Simulation summary

Formula	Case	Functional	Remark	Summed infrared intensity of their stretches (before the step, field normal to the surface) [km/mol]
α-cristobalite SiO2(101) with 4.9 single silanols per nm²	cell's unreacted O-H bonds (5, held in place) around the step O-H* + Ru(EtCp)(dmpd) → O-Ru(EtCp)* + Hdmpd (dmpd = 2,4-dimethylpentadienyl), 1.6 nm² cell	PBEsol Born charges	not checked against measurements; rough, from few k-points	34
Si(110) slab with H atoms on the remaining surface sites	cell's unreacted Si-H bonds (9, held in place) around the step SiH2CH3* → SiH* + CH4(g) (at two bonded surface atoms (Si-SiH2CH3 and Si-H)), A_cell = 1.3 nm²	PBEsol Born charges	not checked against measurements; rough, from few k-points	56